DFT results

| crystal | symmetry | case | method | remark | result |
|---|---|---|---|---|---|
| BaLaPt<sub>4</sub> | F-43m | - | MACE-MPA-0 (machine-learned potential) | - | shear modulus (Hill average) 35.65 GPa; Young's modulus (Hill average) 96.88 GPa; elastic constant C11 150.8 GPa; elastic constant C12 96.11 GPa; elastic constant C44 42.57 GPa; Poisson's ratio (Hill average) 0.359 |
| CoCr2Se4 | C2/m | +1.5% biaxial strain in the (001) plane | OFR2 | - | density of states within about 0.2 eV of the Fermi level 0.343 states/eV per atom; spin polarisation near the Fermi level 82.15 %; largest spin moment on one atom 3.021 μB |
| LaIrSbO6 | P312 | on the lattice of LaTaSbO6 | r2SCAN | - | mean distance to the nearest neighbour 2.083 Å; mean distance from the Ir site to its 6 nearest neighbours 2.038 Å |
| Cu<sub>3</sub>NbTe<sub>4</sub> | I-42m | - | SCAN | doubtful: it includes the strain energy of another functional's geometry | formation energy -0.10 eV/atom |
| CdBi<sub>2</sub>S<sub>4</sub> | R-3m | uniaxial strain ε = -1.5% along [1-100] | r2SCAN+D3(BJ) | - | mean electron effective mass 0.24 m_e |
| VNiGe | Pnma | - | BEEF-vdW | doubtful: it includes the strain energy of another functional's geometry | formation energy -0.29 eV/atom |
| BaEuAg<sub>2</sub>Cu<sub>2</sub>Ge<sub>4</sub> | C222 | - | r2SCAN | - | volume 20.4 Å³/atom |
| KHgF3 | Pm-3m | - | TPSS | - | computed band gap 0.70 eV |